DFT results

Zr$_{2}$Al$_{2}$O$_{7}$ (amorphous), reaction Al-O + HF → Al-F + H-O of one molecule with one Al-O bond, at one 1.74 Å bond picked for a low transition state, with the attacked Al bonded to 4 O, and the leaving O to 2 Al and 1 Zr at angles of 115° and 129° to the bond, in the product by r2SCAN+rVV10 (remark: a learned potential made the glass; other bonds change too; the molecule splits at another bond first; the attacked bond doesn't fully break) → Bader charge on Al at the site of attack 2.51 e, QTAIM charge of the leaving O atom -1.49 e, partial charge (Bader) on the molecule's F -0.87 e, net Bader charge on the transferring H 0.65 e